{"compound": "In-Ga-Zn oxide (amorphous, 4:1:1 metal atomic ratio)", "system": "O vacancy holding one H (charge 0; as H on metal; the missing O was bonded to 3 In; nearest metals Ga at 2.0 Å, In at 2.3 Å, In at 2.3 Å, In at 2.6 Å and In at 3.7 Å)", "method": "r²SCAN", "remark": "not checked against measurements; a learned potential made the glass; the structure isn't a minimum in HSE06; it may ionize in a larger cell; this form is never the stable one in HSE06", "standard deviation σ of the entire In, Ga and H hyperfine pattern in ESR [mT]": 84.8, "square root of the second central moment of the full EPR spectrum due to In, Ga and H hyperfine interactions without the nucleus contributing most [mT]": 23.3, "spin participation number divided by the number of atoms in the cell (N ≈ 170)": 0.039}
{"compound": "a-In-Ga-O (cation ratio In:Ga = 1:2)", "system": "O vacancy holding one H (charge 0; with one electron trapped on metals)", "method": "r²SCAN", "remark": "not checked against measurements; a learned potential made the glass; such forms are almost never the stable ones; some sites may ionize in a larger cell; some sites have a separate and much higher structure than the next lower charge's", "rms width of the whole ESR spectrum from In, Ga and H hyperfine splittings (mean of 22 sites) [mT]": 279.9, "total In, Ga and H hyperfine broadening of the ESR signal (1σ), lowest of 22 sites [mT]": 72.3, "σ of the entire EPR pattern (In, Ga and H hfs), max of 22 sites [mT]": 898.6, "site-to-site variability (1σ) of the overall EPR envelope width, taken as a standard deviation, from In, Ga and H hyperfine structure (22 sites) [mT]": 255.8}
{"compound": "a-InGaZnO₄ at a low density of 5.24 g/cm³", "system": "O vacancy holding one H (charge 0; as H on metal; the missing O was bonded to 2 Ga and 1 Zn; nearest metals Ga at 1.7 Å, Zn at 2.0 Å, Ga at 2.3 Å, Zn at 3.0 Å and Zn at 3.4 Å)", "method": "r²SCAN", "remark": "not checked against measurements; a learned potential made the glass; it may ionize in a larger cell; this form is never the stable one in HSE06", "standard deviation σ of the entire In, Ga and H hyperfine pattern in ESR [mT]": 159.1, "square root of the second central moment of the full EPR spectrum due to In, Ga and H hyperfine interactions without the nucleus contributing most [mT]": 41.3, "spin participation number divided by the number of atoms in the cell (N ≈ 170)": 0.052}
{"compound": "In-Ga-Zn oxide (amorphous, 2:1:3 metal atomic ratio)", "system": "O vacancy holding one H (charge 0; with one electron trapped on metals)", "method": "HSE06 on r2SCAN geometries", "remark": "not checked against measurements; a learned potential made the glass; such forms are almost never the stable ones; most sites may ionize in a larger cell; some sites aren't minima in HSE06; some sites have a separate and much higher structure than the next lower charge's", "rms width of the whole ESR spectrum from In, Ga and H hyperfine splittings (mean of 10 sites) [mT]": 255.1, "total In, Ga and H hyperfine broadening of the ESR signal (1σ), lowest of 10 sites [mT]": 17.4, "σ of the entire EPR pattern (In, Ga and H hfs), max of 10 sites [mT]": 563.8, "site-to-site variability (1σ) of the overall EPR envelope width, taken as a standard deviation, from In, Ga and H hyperfine structure (10 sites) [mT]": 193.8}
{"compound": "In-Ga-Zn oxide (amorphous, 1:3:6 metal atomic ratio)", "system": "O vacancy holding one H (charge 0; as H on metal; the missing O was bonded to 1 In, 1 Ga and 1 Zn; nearest metals Ga at 2.1 Å, Zn at 2.2 Å, In at 2.2 Å, Zn at 3.3 Å and Zn at 3.5 Å)", "method": "LAK on r2SCAN geometries", "remark": "not checked against measurements; a learned potential made the glass; it may ionize in a larger cell; this form is never the stable one in HSE06", "standard deviation σ of the entire In, Ga and H hyperfine pattern in ESR [mT]": 159.3, "square root of the second central moment of the full EPR spectrum due to In, Ga and H hyperfine interactions without the nucleus contributing most [mT]": 19.5, "spin participation number divided by the number of atoms in the cell (N ≈ 150)": 0.024}